As5PV6 (P-62m, No. 189), under an applied pressure of 3 GPa; GGA-PBEsol; volume change -1.942 %
BaPbZr2O6 (P4/mmm), at 3 GPa; GGA-PBEsol; volume change -1.719 %
NdO3Y (P3m1, No. 156), under an applied pressure of 4 GPa; GGA-PBE; volume change -3.004 %
ScYLu2O6 (R32), at 6 GPa; GGA-PBEsol; volume change -3.896 %